Task: estimate the optB88-vdW result for FeTa3 (space group Pm-3n, cubic).
Answer: density of states within about 0.4 eV of the Fermi level 0.775 states/eV per atom

Task: estimate the LDA result for Y substituting for La in LaIr2Zn2B (space group P4/mmm) (1 in 4).
Answer: density of states within about 0.4 eV of the Fermi level 0.289 states/eV per atom

Task: estimate the HSE result for In substituting for Al (6-fold site) in Cu2Al3 (space group P-3m1) (1 in 18).
Answer: density of states within about 0.4 eV of the Fermi level 0.218 states/eV per atom

Task: estimate the r²SCAN result for a neutral Sc-site vacancy (next to 3 S and 3 Se) in ordered ScSe0.25S0.75 (space group P63/mmc, hexagonal) (simulation box of 48 atoms).
Answer: density of states within about 0.4 eV of the Fermi level 0.443 states/eV per atom

Task: estimate the AM05 result for substitutional Sb on the Ta site in Pd2Ta (space group Immm, orthorhombic) (1-in-9 replacement).
Answer: density of states within about 0.4 eV of the Fermi level 0.602 states/eV per atom

Task: estimate the r²SCAN+SOC result for substitutional Ge on the Mo site (6-fold site) in B2Mo3 (space group P4/mbm, tetragonal) (with 4.17% germanium).
Answer: density of states within about 0.4 eV of the Fermi level 0.485 states/eV per atom

Q: What does GGA-PBEsol give for substitutional Ga on the Au site in Au2U (space group P6/mmm, hexagonal) (1-in-24 replacement) (remark: not the ground state)?
A: The density of states within about 0.4 eV of the Fermi level is 1.697 states/eV per atom, the spin polarisation near the Fermi level is 64.75 %, the net spin moment of the cell is 26.59 μB and the largest spin moment on one atom is 2.132 μB.

Task: estimate the GGA-PBEsol result for substitutional Rh on the Ir site in Ir2O6Sr (space group P-31m, trigonal) (1-in-6 replacement).
Answer: density of states within about 0.4 eV of the Fermi level 0.686 states/eV per atom, spin polarisation near the Fermi level 3.19 % and largest spin moment on one atom 0.561 μB

Q: What does HSE give for Bi substituting for Nb in Nb4O5 (space group P42/nmc) (1 in 16)?
A: The density of states within about 0.4 eV of the Fermi level is 0.180 states/eV per atom.

Task: estimate the HISS result for a neutral Ga-on-Pd antisite in GaMgPdRh (space group F-43m, cubic) (simulation box of 32 atoms).
Answer: density of states within about 0.4 eV of the Fermi level 0.340 states/eV per atom

Task: estimate the rVV10 result for Bi substituting for Te (site 3 of 4) in TiMo3Te8 (space group Pmm2) (1 in 16).
Answer: density of states within about 0.4 eV of the Fermi level 0.490 states/eV per atom

Q: What does GGA-PBEsol give for a neutral Ni-on-Fe antisite in FeNi2Pt3 (space group Cmmm, orthorhombic) (simulation box of 36 atoms)?
A: The density of states within about 0.4 eV of the Fermi level is 1.227 states/eV per atom, the spin polarisation near the Fermi level is -30.57 %, the net spin moment of the cell is 30.31 μB and the largest spin moment on one atom is 3.065 μB.

Q: What does r²SCAN+D3(BJ)-ATM give for substitutional Sb on the Te site (site 1 of 3) in Pt2Se3Te3Ti (space group P3m1, trigonal) (1-in-12 replacement)?
A: The density of states within about 0.4 eV of the Fermi level is 0.371 states/eV per atom, the spin polarisation near the Fermi level is 31.98 %, the net spin moment of the cell is 1.305 μB and the largest spin moment on one atom is 0.377 μB.

Q: What does BEEF-vdW give for substitutional Cu on the Ni site in eta-carbide-type Ni2OTi4 (1-in-8 replacement)?
A: The density of states within about 0.4 eV of the Fermi level is 1.078 states/eV per atom, the spin polarisation near the Fermi level is 5.52 %, the net spin moment of the cell is 6.547 μB and the largest spin moment on one atom is 0.326 μB.

Q: What does r²SCAN+SOC give for substitutional Cl on the C site (next to 6 Ti) in C2Ga2TaTi3 (space group P3m1, trigonal) (1-in-8 replacement)?
A: The density of states within about 0.4 eV of the Fermi level is 0.369 states/eV per atom.

Q: What does GGA-PBEsol give for a neutral Pt-site vacancy (next to 7 Mg, 1 Mn and 4 Pt) in Mg5MnPt6 (space group Immm, orthorhombic) (simulation box of 24 atoms)?
A: The density of states within about 0.4 eV of the Fermi level is 0.296 states/eV per atom, the spin polarisation near the Fermi level is -9.35 %, the net spin moment of the cell is 8.58 μB and the largest spin moment on one atom is 3.868 μB.

Q: What does GGA-PBEsol give for ordered ScTe0.5S0.5 (space group P63/mmc, hexagonal)?
A: The density of states within about 0.4 eV of the Fermi level is 0.374 states/eV per atom.

Task: estimate the r²SCAN+rVV10 result for Au.
Answer: density of states within about 0.4 eV of the Fermi level 0.273 states/eV per atom

Task: estimate the optB88-vdW result for substitutional Si on the Sb site in CHf2Sb (space group R-3m, rhombohedral) (1-in-7 replacement).
Answer: density of states within about 0.4 eV of the Fermi level 0.531 states/eV per atom

Task: estimate the HSE result for substitutional Ga on the Cu site in L10 AuCu (1-in-16 replacement) (remark: doubtful: it relaxed to a cell whose proportions differ from the given one's by over 8%).
Answer: density of states within about 0.4 eV of the Fermi level 0.242 states/eV per atom

Q: What does r²SCAN give for a neutral La-on-Cu antisite (9-fold site) in CuLaMg (space group P-62m, hexagonal) (simulation box of 27 atoms)?
A: The density of states within about 0.4 eV of the Fermi level is 0.802 states/eV per atom.

Q: What does SCAN+rVV10 give for a neutral Si-on-Mo antisite in C4MoSiW2 (space group P3m1, trigonal) (simulation box of 32 atoms)?
A: The density of states within about 0.4 eV of the Fermi level is 0.451 states/eV per atom.

Q: What does r²SCAN+D3(BJ)+SOC give for filled skutterudite BaGe12Pt4?
A: The density of states within about 0.4 eV of the Fermi level is 0.468 states/eV per atom.

Q: What does GGA-PBEsol give for substitutional Zr on the Sc site in InRu3Sc4 (space group P4/mmm, tetragonal) (1-in-16 replacement)?
A: The density of states within about 0.4 eV of the Fermi level is 0.520 states/eV per atom.

Task: estimate the BLYP result for Ta substituting for Nb in Hf2NbSb (space group P4/mmm) (1 in 8).
Answer: density of states within about 0.4 eV of the Fermi level 0.701 states/eV per atom

Q: What does rev-vdW-DF2 give for a neutral Ti-site vacancy in Ge2Ti2W (space group P4/mbm, tetragonal) (simulation box of 30 atoms)?
A: The density of states within about 0.4 eV of the Fermi level is 0.501 states/eV per atom.

Task: estimate the HSE result for a neutral Ge-on-Al antisite in AlGeY (space group I4/mmm, tetragonal) (simulation box of 30 atoms).
Answer: density of states within about 0.4 eV of the Fermi level 0.348 states/eV per atom

Task: estimate the GGA-PBEsol result for CoPt2Rh5V4 (space group C2/m, monoclinic) (remark: doubtful: it relaxed to a cell whose proportions differ from the given one's by over 8%).
Answer: density of states within about 0.4 eV of the Fermi level 0.986 states/eV per atom and energy of mixing from V2Rh3Pt and V2Co3Pt in the Cmmm structure 5.928 meV/atom

Task: estimate the GGA-PBEsol result for AuCuRu4Sc6 (space group I4/mmm, tetragonal).
Answer: density of states within about 0.4 eV of the Fermi level 0.492 states/eV per atom and energy of mixing from Sc3Ru2Au and Sc3Ru2Cu in the P4/mmm structure -2.915 meV/atom

Q: What does r²SCAN give for a neutral interstitial O atom in CoMnNi6 (space group C2/m, monoclinic) (simulation box of 32 atoms)?
A: The density of states within about 0.4 eV of the Fermi level is 0.872 states/eV per atom, the spin polarisation near the Fermi level is -63.89 %, the net spin moment of the cell is 39.12 μB and the largest spin moment on one atom is 3.571 μB.

Q: What does HISS give for substitutional K on the La site (7-fold site) in La4Ni3Pb4 (space group R3, rhombohedral) (1-in-12 replacement)?
A: The density of states within about 0.4 eV of the Fermi level is 0.436 states/eV per atom.

Task: estimate the vdW-DF2 result for substitutional Se on the S site (site 1 of 4) in S2SnTe2W (space group P1, triclinic) (1-in-8 replacement).
Answer: density of states within about 0.4 eV of the Fermi level 0.377 states/eV per atom